{"compound": "potassium molybdenum nitride K3MoN3", "space_group": "C2/m", "method": "r2SCAN", "volume [Å³/atom]": 20.1}
{"compound": "lithium iron niobium oxide LiFe2NbO6", "space_group": "R3", "method": "r2SCAN+U", "volume [Å³/atom]": 10.6}
{"compound": "lithium magnesium tantalum oxide LiMg2Ta3O10", "space_group": "Amm2", "method": "HSE06", "volume [Å³/atom]": 12.2}
{"compound": "Hf2B2H", "space_group": "P-6m2", "method": "rev-vdW-DF2", "volume [Å³/atom]": 10.9}